Simulation summary

## gas-phase dissociative ionization e⁻ + HfCl(OMe)2 → HfCl(OMe)⁺ + OCH3 + 2 e⁻
CCSD(T)//ωB97X-D3(BJ) results
remark: not checked against measurements
thermochemical threshold at 0 K: 12.00 eV

## reaction MoCp(CO)2(NO)* → Mo(CO)2(NO)* + (Cp)* on Mo(110) precovered with 1.7 (Cp) per nm², 1.75 nm² surface supercell
optB88-vdW//rev-vdW-DF2 results
remark: the same calculation in rev-vdW-DF2 missed its lab check on clean surfaces' barriers; the barrier may be too high, as the path starts above the reactants' lowest state
Ea,app (from the gas-phase reactant): -3.25 eV

## short-circuited Pt(111)/wurtzite Al₀.₆₇Sc₀.₃₃N(0001)/Pt(111) capacitor, 8 cation planes thick, ordered alloy with zigzag chains of the rarer cation, fcc Pt strained to fit the film, abrupt single-domain model, with Al in place of all the outermost cations at its top interface
PBEsol on r2SCAN+rVV10 geometries results
remark: not checked against measurements
ΔΦBn (mean of top and bottom interfaces, up minus down polarization): -0.23 eV
[E(P↑) − E(P↓)]/A: 0.13 J m⁻²

## substitutional Sb (Ru site, 2.2 Å deep) in Ru/Si-terminated RuSi(110) (CsCl prototype)
rev-vdW-DF2 results
remark: this method missed its lab check on pure metals; metastable, as a structure with a displaced host atom lies over 1 eV lower
E_subst for Sb replacing Ru, with μ(Sb) = E(SbH₃, gas) − (3/2)E(H₂, gas) and μ(Ru) = E(solid Ru) per atom: 2.86 eV
E_seg (vs. equivalent site 4.2 Å deep, negative when this site is preferred): -1.11 eV

## 4H-CSi (P6₃mc), oxygen-nitrogen pair (Oᵢ–Nᵢ), 4H polytype, charge 0, spin 1/2, about Cs symmetry, nucleus: Si with 1 N at 1.72 Å and 3 C at 1.84 to 1.88 Å, 1.72 Å from the atom with the most spin
HSE06 hybrid DFT results
remark: this charge is never the stable one; the isotropic part lacks core polarization
isotropic HFCC of ²⁹Si: 14.2 MHz
A_dip(²⁹Si) (A∥ = A_iso + 2A_dip): -0.14 MHz

## (Sr, Ge)-codoped w-GaN with Sr on 25% and Ge on 25% of cation sites, zero stress, one Ga₂₄Sr₁₂Ge₁₂N₄₈ special quasirandom structure (SQS)
DFT-LDA results
remark: not checked against measurements
a-axis length: 3.356 Å
cell length c: 5.306 Å

## amorphous Si₃N₄ surface with 4.3 F/nm² and 4.3 NH/nm², etch step (*N)SiF3 + F2(g) → *NF + SiF4(g) (F2 breaking the last Si-N back bond; once the site has reacted with 2 HF), reaction site: Si, initial bonds to F: 1.57, 1.58 and 1.58 Å, to N: 1.67 Å, bond broken: 1.67 Å, cell area: 1.16 nm²
RPBE//r2SCAN+rVV10 results
remark: not checked against measurements; its edge-sharing tetrahedra may be unusually reactive; one patch of a glass that a learned potential made; one site of one small amorphous model; the surface is metastable, as it has a lower form
overall reaction energy (isolated reactants to isolated products): -3.06 eV

## gaseous CH3CH2CCH
PBE0-D3(BJ) results
dipole moment (magnitude): 0.86 D
highest occupied molecular orbital energy: -7.67 eV
theoretical H-L gap: 7.51 eV
ZPVE: 222.8 kJ mol⁻¹
S°(298 K): 289 J/(mol K)

## loss of one H atom from adsorbed CH₃NHCH to the Ru(0001) surface, leaving CH₃NHC* and H*
rev-vdW-DF2 results
remark: not checked against measurements
reaction energy for separately adsorbed reactants and products: -0.63 eV

## otherwise hydrogen-terminated silicon (001)-(2×1) with one tin atom in the nearest equivalent top site not bonded to the reaction site, reaction Cl* + H* → HCl(g) (recombinative desorption) at neighbouring atoms of two dimers in one row (Si-Cl and Si-H), surface cell area 2.36 nm²
r2SCAN+rVV10 results
ΔZPE of reaction (to separated products): -0.08 eV

## BaGe₂Li (Pnma), relaxed using the r2SCAN functional, b the shortest axis and c the longest
GGA-PBEsol results
Sharvin conductance per unit area through the (001) plane: 0.0759 ×10¹⁵ S/m²
Sharvin conductance per unit area through the (100) plane: 0.278 ×10¹⁵ S/m²
Sharvin conductance per unit area through the (010) plane: 0.244 ×10¹⁵ S/m²
Sharvin conductance per unit area through the (110) plane: 0.241 ×10¹⁵ S/m²
Sharvin conductance per unit area through the (101) plane: 0.237 ×10¹⁵ S/m²
Sharvin conductance per unit area through the (011) plane: 0.229 ×10¹⁵ S/m²

## SiGe (F-43m) with 6.25% of the Ge atoms replaced by Ga (1.5×10²¹ cm⁻³), ordered alloy supercell, periodic charge-neutral doping, pristine r2SCAN lattice constants, SOC not included
LAK on r2SCAN geometries results
remark: not checked against measurements
dopant scattering strength for holes 0.36 eV from the band edge at scattering vector 0.80 Å⁻¹, as rms matrix element times cell volume: 85 eV Å³

## gaseous InH2(NMe2), name: (dimethylamido)dihydridoindium
ωB97M-V//ωB97X-D3(BJ) results
contribution of indium 5p atomic orbitals to the molecular orbital holding the excess electron in the relaxed anion: 60 %
contribution of indium 5s atomic orbitals to the molecular orbital holding the excess electron in the relaxed anion: 16 %
contribution of hydrogen 1s atomic orbitals to the molecular orbital holding the excess electron in the relaxed anion: 10 %
contribution of nitrogen 2p atomic orbitals to the molecular orbital holding the excess electron in the relaxed anion: 9 %
fraction of the excess-electron orbital not spanned by the occupied free-atom shells at the anion equilibrium geometry: 5 %
RMS radius of the excess-electron orbital in the relaxed anion: 2.3 Å

## Al₀.₇₅Sc₀.₂₅N in the sodium chloride structure with Mg occupying 18.8% of the cation positions and 6.25% of the N positions left vacant to balance the charge, zero stress, one Al₂₇Sc₁₂Mg₉N₄₅ special quasirandom structure (SQS)
HSE06 on r2SCAN+rVV10 geometries results
remark: the same calculation in r2SCAN+rVV10 missed its lab check
ΔE relative to wurtzite: -9.5 meV per formula unit

## missing O atom with N added, near the boundary of amorphous Al₂O₃ on amorphous InGaZn₄O₇, in the amorphous Al₂O₃, 0.2 Å away from interface 1
HSE06 hybrid DFT results
remark: one site in one model; a metastable level; this method missed its lab check
ε(+1/0) − E_VBM, a-InGaZn₄O₇: 1.28 eV
ε(0/-1) − E_VBM, a-InGaZn₄O₇: 1.22 eV

## the gas-phase reaction Al(C2H5)2(CH3) → Al(C2H5)(CH2)(CH3) + CH3
r2SCAN-D4//PBE0-D3(BJ) results
remark: not checked against measurements
reaction enthalpy at 298 K: 309.0 kJ mol⁻¹